Simulation summary

Crystal  Case  Method  Remark  Co 2p3/2 binding energy (referenced to the Fermi level, calibrated to one measured line) [eV]
adsorbate-free Co(0001)  surface Co atom (bonded to 9 Co, and to Ga of the adsorbate; level with the adsorbate-free surface's top heavy atom; one of 3 alike) beside the adsorbed product of the step GaMe3 → GaMe2* + Me*, θ = 1.19 nm⁻²  RPBE ΔSCF on r²SCAN+rVV10 geometries  its lab check passed, but had no case like this; its calibration, in a metal, may not carry over; the product may have lower forms; about the mean of a spin-split line  778.19